{"formula": "fluorinated wurtzite ZnO(10-10), with 11.9 F per nm²", "case": "surface Zn atom (bonded to 3 F and O, and to F of the adsorbate; 1.2 Å below the adsorbate-free surface's top heavy atom) beside reacted NF3 (split into NO (with O from the slab, with no bond to the surface) and 3 × F (on Zn)), coverage 0.75 per nm²", "xc": "r2SCAN ΔSCF on r2SCAN+rVV10 geometries", "remark": "its lab check passed, but had no case like this; the surface is metastable, as it has a lower form; other products may be lower", "Zn 2p3/2 binding energy shift relative to the substrate peak [eV]": 0.65, "Zn 2p3/2 XPS shift due to initial-state effects, measured from the substrate's own peak [eV]": -0.27, "final-state contribution to the Zn 2p3/2 core-level shift relative to the substrate peak [eV]": 0.92}